Formula	Symmetry	System	Theory	Remark	Result	experiment
trigonal CaAg2S2	P-3m1	hole carriers	HSE06 with spin–orbit coupling	-	thermopower S with 1e+18 carriers/cm³ at 900 K 754 uV/K; thermopower S with 1e+19 carriers/cm³ at 900 K 556 uV/K; thermopower S with 1e+20 carriers/cm³ at 900 K 359 uV/K; thermopower S with 1e+21 carriers/cm³ at 900 K 174 uV/K	-
NbS3-I	P-1	conduction electrons	HSE06 with spin–orbit coupling	-	thermopower S with 1e+18 carriers/cm³ at 300 K -506 uV/K; thermopower S with 1e+19 carriers/cm³ at 300 K -310 uV/K; thermopower S with 1e+20 carriers/cm³ at 300 K -135 uV/K; thermopower S with 1e+21 carriers/cm³ at 300 K -35 uV/K	-
Li2SiO3	Cmc21	-	r2SCAN	-	maximum longitudinal piezoelectric modulus e 1.23 C/m²; piezoelectric coefficient d33 maximized over crystal orientation 10.1 pC/N; maximum piezoelectric strain constant in shear 11.6 pC/N; hydrostatic piezoelectric strain coefficient (magnitude) 2.4 pC/N; maximum longitudinal g coefficient 128 mV m/N; square of the maximum thickness-mode electromechanical coupling factor 13.0 %	-
monoclinic PaCl5	C2/c	-	r²SCAN and r²SCAN+rVV10	-	high-frequency dielectric constant 3.41; ε0 − ε∞ 3.51; optical refractive index 1.85; birefringence magnitude 0.168; reflectance in the transparent region below the gap 0.089; electronic polarisability 19.1 Å³ per formula unit	-
orthorhombic BaCaSn	Pnma	3d5/2 core orbital of barium	HSE06	-	core-level-to-VBM binding energy difference 776.07 eV	-
rhombohedral CdSe	R3m	-	HSE06 with spin–orbit coupling	-	σaa/τ at zero doping and T = 900 K 0.00066 ×10¹⁸ per Ω m s; undoped electrical conductivity over relaxation time along the c axis at 900 K 0.00069 ×10¹⁸ per Ω m s	-
tetragonal CuGa5Te8	P-42m	-	r²SCAN+rVV10	-	one-dimensional rms displacement of Cu atoms at 0 K 0.053 angstrom; one-dimensional rms displacement of Ga atoms at 0 K 0.046 angstrom; one-dimensional rms displacement of Te atoms at 0 K 0.040 angstrom	-
monoclinic InAs3O9	Cc	-	r2SCAN	-	maximum longitudinal piezoelectric modulus e 0.28 C/m²; piezoelectric coefficient d33 maximized over crystal orientation 7.6 pC/N; maximum piezoelectric strain constant in shear 11.4 pC/N; hydrostatic piezoelectric strain coefficient (magnitude) 3.6 pC/N; maximum longitudinal g coefficient 132 mV m/N; square of the maximum thickness-mode electromechanical coupling factor 2.7 %	-
BaSrMgSe3	Pnma	at 600 K	r²SCAN+rVV10	-	frequency below which phonons contribute 50% of κL 40 cm-1; frequency below which phonons contribute 90% of κL 102 cm-1	-
tetragonal InAlSb2	P-4m2	at T = 600 K	r²SCAN+rVV10	-	lattice thermal conductivity 6.8 W m-1 K-1; monoisotopic lattice thermal conductivity 6.8 W m-1 K-1; κL at 100 nm grain size 3.5 W m-1 K-1; phonon thermal diffusivity Dph 5.3 mm²/s; volumetric heat capacity at constant volume 1.28 MJ/(m³ K); heat-capacity-weighted mean anharmonic linewidth relative to frequency (%) 1.5	-
ε-Ag3Sn	Pmmn	-	r2SCAN	-	λ 0.35; relative contribution of the three lowest phonon branches to λ 23 %; critical temperature for superconductivity 0.00 K; superconducting critical temperature Tc (anisotropic calculation) 0.00 K; Sommerfeld constant γ including the electron-phonon factor (1 + λ) 3.3 mJ/(K² mol of formula units); DOS at EF summed over both spin channels 0.26 per eV per atom	superconducting temperature 1.36 K
trigonal BaSr2Sb2	P-3m1	-	r²SCAN with spin–orbit coupling	The undoped crystal's own electrons and holes change the coefficient by 10 μV/K or more up to 10¹⁸ per cm³ at 900 K, and the second set's often at heavier doping and lower temperature too. Those values hang on the gap, and on giving electrons and holes the same relaxation time. r2SCAN usually makes a gap too narrow. HSE06 gives these bands a gap of 1.58 eV	σaa/τ at zero doping and T = 900 K 0.0019 ×10¹⁸ per Ω m s; undoped electrical conductivity over relaxation time along the c axis at 900 K 0.0028 ×10¹⁸ per Ω m s	-
tetragonal HgCdS2	P-4m2	-	r²SCAN and r²SCAN+rVV10	-	εs 15.0	-
tetragonal Cu3VO4	I-42m	hole carriers	r²SCAN with spin–orbit coupling	The undoped crystal's own electrons and holes change the coefficient by 10 μV/K or more up to 10²⁰ per cm³ at 600 K and up to 10²⁰ at 900 K, and the second set's often at heavier doping and lower temperature too. Those values, of which some even have their sign reversed, hang on the gap, and on giving electrons and holes the same relaxation time. r2SCAN usually makes a gap too narrow. HSE06 gives these bands a gap of 1.79 eV	maximum S²σ/τ at 300 K 19 ×10¹⁰ W/(m K² s); maximum S²σ/τ at 600 K 25 ×10¹⁰ W/(m K² s); maximum S²σ/τ at 900 K 23 ×10¹⁰ W/(m K² s)	-
1T-PtS2	P-3m1	electrons	HSE06 with spin–orbit coupling	-	thermopower S with 1e+18 carriers/cm³ at 600 K -689 uV/K; thermopower S with 1e+19 carriers/cm³ at 600 K -492 uV/K; thermopower S with 1e+20 carriers/cm³ at 600 K -304 uV/K; thermopower S with 1e+21 carriers/cm³ at 600 K -155 uV/K	-
rhombohedral CaMn3(CO3)4	R32	-	r²SCAN+U	has imaginary modes	largest imaginary phonon frequency -56 cm-1; high-frequency edge of the phonon DOS 1583 cm-1; highest Γ-point LO phonon wavenumber 1577 cm-1	-